Crystal & Space group & Functional & E$_{vac}$ − E$_{F}$ [eV] \\
\hline
In1 Ni6 Si1 (112) & No. 123 & DFT (r2SCAN) & 4.8 \\
Ga4 La1 Sr1 (10$\bar{1}$3) & No. 191 & DFT (r2SCAN) & 3.4 \\
Ge3 Sc5 (10$\bar{1}$2) & No. 193 & DFT-PBEsol & 3.8 \\
Ni5 P2 Sr1 (103) & No. 71 & DFT (r2SCAN) & 3.8 \\